We ran MS-PBEl on Hf2TiS6 (C2/m) (on the lattice of Hf2TiSe6) and found that its calculated electronic band gap is 1.0 eV.